Calculated properties

## gaseous Al(iBu), name: isobutylaluminium
ωB97M-V//ωB97X-D3(BJ) results
vertical ionization energy: 7.32 eV
AIE: 7.15 eV

## gaseous MeCHO, name: acetaldehyde
ωB97M-V//ωB97X-D3(BJ) results
vertical ionization energy: 10.18 eV
AIE: 10.07 eV

## gaseous TiI, name: titanium monoiodide
ωB97M-V//ωB97X-D3(BJ) results
vertical ionization energy: 6.87 eV

## gaseous Sc(SiMe3)Cl2, name: dichloro(trimethylsilyl)scandium
B2GP-PLYP-D3(BJ)//ωB97X-D3(BJ) results
remark: not checked against measurements
vertical ionization energy: 8.11 eV
first adiabatic ionization energy (cation relaxes to a rearranged structure): 7.18 eV
EA_v: 1.29 eV
adiabatic electron affinity: 1.61 eV
anion vertical detachment energy: 1.87 eV

## gaseous IrO2H, name: hydridodioxoiridium
PBE0-D3(BJ)//ωB97X-D3(BJ) results
remark: not checked against measurements
vertical ionization energy: 11.02 eV
AIE: 10.83 eV
EA_v: 1.55 eV
adiabatic electron affinity: 1.94 eV
anion vertical detachment energy: 2.32 eV

## gaseous Nb(NtBu)Cl2, name: (tert-butylimido)dichloroniobium
B2GP-PLYP-D3(BJ)//ωB97X-D3(BJ) results
remark: not checked against measurements
vertical ionization energy: 7.86 eV
AIE: 7.42 eV
EA_v: 1.26 eV

## gaseous CoOBr, name: bromooxocobalt
CCSD(T)//ωB97X-D3(BJ) results
remark: not checked against measurements
vertical ionization energy: 10.59 eV
first adiabatic ionization energy (cation relaxes to a rearranged structure): 10.41 eV
EA_v: 2.80 eV
adiabatic electron affinity: 2.84 eV
anion vertical detachment energy: 2.92 eV

## gaseous IrOCl, name: chlorooxoiridium
CCSD(T)//ωB97X-D3(BJ) results
remark: not checked against measurements; spin-contaminated
vertical ionization energy: 10.13 eV
AIE: 10.15 eV
EA_v: 2.27 eV

## gaseous NiI, name: nickel monoiodide
ωB97M-V//ωB97X-D3(BJ) results
remark: not checked against measurements; the double hybrid and the other functionals disagree; includes a large, rough spin-orbit shift
vertical ionization energy: 8.59 eV

## gaseous TaCl4(NHMe), name: tetrachloro(methylamido)tantalum
PBE0-D3(BJ)//ωB97X-D3(BJ) results
remark: not checked against measurements
vertical ionization energy: 9.83 eV
AIE: 8.75 eV
EA_v: 1.85 eV
adiabatic electron affinity: 2.08 eV
anion vertical detachment energy: 2.39 eV

## gaseous Ir(OMe)3, name: trimethoxoiridium
PBE0-D3(BJ)//ωB97X-D3(BJ) results
remark: not checked against measurements
vertical ionization energy: 7.88 eV
AIE: 7.62 eV
EA_v: 0.20 eV
adiabatic electron affinity: 1.12 eV
anion vertical detachment energy: 1.98 eV

## gaseous CHF2CF2, name: 1,1,2,2-tetrafluoroethyl radical
CCSD(T)//ωB97X-D3(BJ) results
remark: not checked against measurements
vertical ionization energy: 10.26 eV
EA_v: 0.50 eV
anion vertical detachment energy: 2.62 eV

## gaseous Rh(NMe2)2, name: bis(dimethylamido)rhodium
ωB97M-V//ωB97X-D3(BJ) results
remark: not checked against measurements; spin-contaminated
vertical ionization energy: 6.95 eV

## gaseous SnCl(OEt), name: chloro(ethoxo)tin
B2GP-PLYP-D3(BJ)//ωB97X-D3(BJ) results
remark: not checked against measurements; an electronic state is unsure
vertical ionization energy: 10.15 eV

## gaseous Ga(NMe2)2, name: bis(dimethylamido)gallium
PBE0-D3(BJ)//ωB97X-D3(BJ) results
remark: not checked against measurements
vertical ionization energy: 7.04 eV
AIE: 6.23 eV
EA_v: 1.01 eV
adiabatic electron affinity: 1.56 eV
anion vertical detachment energy: 1.81 eV

## gaseous C2F5I, name: pentafluoroiodoethane
r²SCAN-D4//ωB97X-D3(BJ) results
remark: this method's mean absolute error is over its lab check's limit
vertical ionization energy: 10.31 eV

## gaseous ZrH2Cl, name: chlorodihydridozirconium
ωB97M-V//ωB97X-D3(BJ) results
remark: not checked against measurements; a structure keeps a stray imaginary mode
vertical ionization energy: 7.89 eV
AIE: 7.49 eV
EA_v: 0.85 eV

## gaseous Ru(C2H4)(CO), name: carbonyl(ethylene)ruthenium
B2GP-PLYP-D3(BJ)//ωB97X-D3(BJ) results
remark: not checked against measurements; a ground state's spin is unsure
vertical ionization energy: 7.28 eV
AIE: 7.23 eV
EA_v: 0.65 eV

## gaseous Rh(OMe), name: methoxorhodium
B2GP-PLYP-D3(BJ)//ωB97X-D3(BJ) results
remark: not checked against measurements
vertical ionization energy: 8.05 eV
first adiabatic ionization energy (cation relaxes to a rearranged structure): 7.01 eV
EA_v: 0.85 eV

## gaseous GaMe2(OH2), name: aquadimethylgallium
ωB97M-V//ωB97X-D3(BJ) results
remark: not checked against measurements
vertical ionization energy: 6.32 eV
AIE: 5.03 eV
EA_v: 0.24 eV
adiabatic electron affinity (anion is a weakly bound complex of fragments): 1.15 eV
vertical detachment energy of the anion (weakly bound fragments): 1.73 eV

## gaseous Mo(CO)5(CNMe), name: pentacarbonyl(methyl isocyanide)molybdenum
B2GP-PLYP-D3(BJ)//ωB97X-D3(BJ) results
vertical ionization energy: 7.87 eV

## gaseous BCl(OtBu), name: (tert-butoxo)chloroboron
CCSD(T)//ωB97X-D3(BJ) results
remark: not checked against measurements
vertical ionization energy: 7.86 eV
AIE: 6.10 eV
EA_v: 0.37 eV
adiabatic electron affinity (anion is a weakly bound complex of fragments): 1.34 eV
vertical detachment energy of the anion (weakly bound fragments): 4.39 eV

## gaseous CrH, name: chromium monohydride
r²SCAN-D4//ωB97X-D3(BJ) results
remark: not checked against measurements
vertical ionization energy: 7.94 eV
AIE: 7.93 eV
EA_v: 0.36 eV

## gaseous SnCl2(OMe), name: dichloro(methoxo)tin
PBE0-D3(BJ)//ωB97X-D3(BJ) results
remark: not checked against measurements
vertical ionization energy: 9.16 eV
AIE: 8.35 eV
EA_v: 2.87 eV
adiabatic electron affinity: 3.70 eV
anion vertical detachment energy: 4.24 eV

## gaseous AsO2, name: arsenic dioxide
PBE0-D3(BJ)//ωB97X-D3(BJ) results
remark: not checked against measurements
vertical ionization energy: 11.34 eV
AIE: 10.71 eV
EA_v: 3.16 eV
adiabatic electron affinity: 3.38 eV
anion vertical detachment energy: 3.51 eV

## gaseous GeH2(iBu), name: dihydrido(isobutyl)germanium
B2GP-PLYP-D3(BJ)//ωB97X-D3(BJ) results
remark: not checked against measurements
vertical ionization energy: 7.80 eV
AIE: 6.85 eV
EA_v: 0.74 eV
adiabatic electron affinity: 1.42 eV
anion vertical detachment energy: 1.97 eV

## gaseous WF5(OEt), name: ethoxopentafluorotungsten
B2GP-PLYP-D3(BJ)//ωB97X-D3(BJ) results
remark: not checked against measurements
vertical ionization energy: 12.37 eV
EA_v: 1.74 eV
adiabatic electron affinity: 2.30 eV
anion vertical detachment energy: 2.82 eV

## gaseous In(EtCp)Me, name: (ethylcyclopentadienyl)(methyl)indium
ωB97M-V//ωB97X-D3(BJ) results
remark: not checked against measurements
vertical ionization energy: 6.42 eV
AIE: 5.62 eV
EA_v: 1.10 eV
adiabatic electron affinity (rearranged anion): 1.81 eV
vertical detachment energy of the rearranged negative ion: 2.50 eV

## gaseous MoCl5, name: molybdenum pentachloride
r²SCAN-D4//ωB97X-D3(BJ) results
remark: not checked against measurements
vertical ionization energy: 8.87 eV
AIE: 8.88 eV
EA_v: 3.47 eV
adiabatic electron affinity: 3.89 eV
anion vertical detachment energy: 3.92 eV

## gaseous SeMe(vinyl), name: methyl(vinyl)selenium
PBE0-D3(BJ)//ωB97X-D3(BJ) results
remark: not checked against measurements
vertical ionization energy: 8.07 eV
AIE: 7.93 eV

## gaseous ZrMeCl3, name: trichloro(methyl)zirconium
r²SCAN-D4//ωB97X-D3(BJ) results
remark: not checked against measurements
vertical ionization energy: 10.25 eV
AIE: 9.41 eV
EA_v: 0.53 eV
adiabatic electron affinity: 1.14 eV
anion vertical detachment energy: 1.73 eV

## gaseous TaCl4(NEtMe), name: tetrachloro(ethylmethylamido)tantalum
PBE0-D3(BJ)//ωB97X-D3(BJ) results
remark: not checked against measurements
vertical ionization energy: 9.43 eV
EA_v: 1.64 eV
adiabatic electron affinity: 1.90 eV
anion vertical detachment energy: 2.30 eV